We ran DFT-r2SCAN on orthorhombic SmPdGa (space group Pnma, #62) and found that its zz component of the Pd electric-field-gradient tensor in its principal axis system is 11.8 ×10²¹ V/m², its asymmetry parameter η of the Pd EFG tensor is 0.18, its Pd NQCC (absolute value) is 188 MHz, its highest nuclear quadrupole resonance frequency of palladium is 56.0 MHz, its zz component of the Ga electric-field-gradient tensor in its principal axis system is 5.84 ×10²¹ V/m² and its asymmetry parameter η of the Ga EFG tensor is 0.25.
We ran r²SCAN+rVV10 on Sn5AsTe4 (space group I4) and found that its zz component of the As electric-field-gradient tensor in its principal axis system is -2.60 ×10²¹ V/m², its asymmetry parameter η of the As EFG tensor is 0.00, its As NQCC (absolute value) is 19.6 MHz, its highest nuclear quadrupole resonance frequency of arsenic is 9.78 MHz, its zz component of the Te electric-field-gradient tensor in its principal axis system is -4.89 ×10²¹ V/m² and its asymmetry parameter η of the Te EFG tensor is 0.44.
When tetragonal La₂IrPdZn (space group P4/nmm, #129) is calculated with DFT-r2SCAN, the zz component of the Pd electric-field-gradient tensor in its principal axis system is -5.63 ×10²¹ V/m², the asymmetry parameter η of the Pd EFG tensor is 0.00, the Pd NQCC (absolute value) is 89.9 MHz, the highest nuclear quadrupole resonance frequency of palladium is 27.0 MHz, the zz component of the Zn electric-field-gradient tensor in its principal axis system is -1.16 ×10²¹ V/m² and the asymmetry parameter η of the Zn EFG tensor is 0.00.
When BaAg2Te2 (space group Pnma) is calculated with r²SCAN+rVV10, the zz component of the Ba electric-field-gradient tensor in its principal axis system is -4.45 ×10²¹ V/m², the asymmetry parameter η of the Ba EFG tensor is 0.55, the Ba NQCC (absolute value) is 25.4 MHz and the highest nuclear quadrupole resonance frequency of barium is 13.3 MHz.
When trigonal BiSnSbO₆ (space group P312, #149) is calculated with DFT-r2SCAN, the zz component of the Bi electric-field-gradient tensor in its principal axis system is -6.63 ×10²¹ V/m², the asymmetry parameter η of the Bi EFG tensor is 0.00, the Bi NQCC (absolute value) is 67.7 MHz, the highest nuclear quadrupole resonance frequency of bismuth is 11.3 MHz, the zz component of the Sn electric-field-gradient tensor in its principal axis system is 6.71 ×10²¹ V/m² and the asymmetry parameter η of the Sn EFG tensor is 0.00.
When orthorhombic RbGe₃As₃ (space group Pnma, #62) is calculated with r²SCAN+rVV10, the zz component of the Rb electric-field-gradient tensor in its principal axis system is -3.54 ×10²¹ V/m², the asymmetry parameter η of the Rb EFG tensor is 0.97, the Rb NQCC (absolute value) is 11.4 MHz and the highest nuclear quadrupole resonance frequency of rubidium is 6.54 MHz.
When HfZr3C4 (space group Pm-3m) is calculated with DFT-r2SCAN, the zz component of the Hf electric-field-gradient tensor in its principal axis system is 0.00 ×10²¹ V/m², the zz component of the Zr electric-field-gradient tensor in its principal axis system is -0.17 ×10²¹ V/m², the asymmetry parameter η of the Zr EFG tensor is 0.00, the Zr NQCC (absolute value) is 0.711 MHz and the highest nuclear quadrupole resonance frequency of zirconium is 0.213 MHz.
When WRh6Sb (space group P4/mmm) is calculated with DFT-r2SCAN, the zz component of the W electric-field-gradient tensor in its principal axis system is 2.99 ×10²¹ V/m², the asymmetry parameter η of the W EFG tensor is 0.00, the zz component of the Sb electric-field-gradient tensor in its principal axis system is 6.26 ×10²¹ V/m², the asymmetry parameter η of the Sb EFG tensor is 0.00, the Sb NQCC (absolute value) is 82.3 MHz and the highest nuclear quadrupole resonance frequency of antimony is 24.7 MHz.
When tetragonal Ta₂Pd₉Ag (space group P4/mmm, #123) is calculated with DFT-r2SCAN, the zz component of the Ta electric-field-gradient tensor in its principal axis system is -1.12 ×10²¹ V/m², the asymmetry parameter η of the Ta EFG tensor is 0.00, the Ta NQCC (absolute value) is 86.1 MHz, the highest nuclear quadrupole resonance frequency of tantalum is 18.4 MHz, the zz component of the Ag electric-field-gradient tensor in its principal axis system is 2.17 ×10²¹ V/m² and the asymmetry parameter η of the Ag EFG tensor is 0.00.
We ran DFT-r2SCAN on rhombohedral K₄LiRh₃O₈ (space group R-3m, #166) and found that its zz component of the Li electric-field-gradient tensor in its principal axis system is 0.142 ×10²¹ V/m², its asymmetry parameter η of the Li EFG tensor is 0.07, its Li NQCC (absolute value) is 0.137 MHz, its highest nuclear quadrupole resonance frequency of lithium is 0.069 MHz, its zz component of the Rh electric-field-gradient tensor in its principal axis system is -4.13 ×10²¹ V/m² and its asymmetry parameter η of the Rh EFG tensor is 0.84.
When orthorhombic Ti₁₂Al₃Ge (space group Pmmm, #47) is calculated with DFT-r2SCAN, the zz component of the Ge electric-field-gradient tensor in its principal axis system is -1.21 ×10²¹ V/m², the asymmetry parameter η of the Ge EFG tensor is 0.18, the Ge NQCC (absolute value) is 5.73 MHz and the highest nuclear quadrupole resonance frequency of germanium is 0.952 MHz.
When orthorhombic TiVO₄ (space group C222₁, #20) is calculated with r²SCAN+U, the zz component of the Ti electric-field-gradient tensor in its principal axis system is 3.38 ×10²¹ V/m², the asymmetry parameter η of the Ti EFG tensor is 0.12, the Ti NQCC (absolute value) is 20.2 MHz, the highest nuclear quadrupole resonance frequency of titanium is 4.31 MHz, the zz component of the V electric-field-gradient tensor in its principal axis system is 4.17 ×10²¹ V/m² and the asymmetry parameter η of the V EFG tensor is 0.52.